With RPBE, we obtain for the W vacancy on Si/W-terminated C11b WSi2(103) (ideal cut) (remark: the same calculation in r2SCAN missed its lab check on pure metals' adatoms; a lower path may exist; may not be converged with the cell's size; uses lower magnetic states in which it wasn't relaxed; this ideal face wouldn't be stable in equilibrium) an energy barrier to migration parallel to [010] of 2.75 eV. Calculations on diffusion of the pair of substitutional P and a vacancy on Rh sites in bulk CsCl-type RhAl with GGA-PBEsol (remark: not checked against measurements) yield an activation energy for migration of 3.49 eV. Calculations on Na diffusing by the vacancy mechanism in OsAl in Pm-3m, no. 221 (substituting for Os, as a complex with a vacant Os site) with RPBE on r²SCAN geometries (remark: not checked against measurements; an upper bound; activation energies built on it missed their lab check) yield an E<sub>m</sub> (3D) of 2.82 eV and an E<sub>saddle</sub>,max (solute hops) − E<sub>min</sub> (solute–vacancy pair) of 0.75 eV. With PBEsol on r²SCAN geometries, we obtain for Sc migration by the vacancy mechanism in Ta2N in P-31m (on Ta's site, paired with a vacancy of Ta) (remark: not checked against measurements; activation energies built on it missed their lab check) a migration energy in the (001) plane of 3.76 eV, an E<sub>m</sub> (3D), upper bound of 4.39 eV and an E<sub>saddle</sub>,max (solute hops) − E<sub>min</sub> (solute–vacancy pair) of 2.65 eV.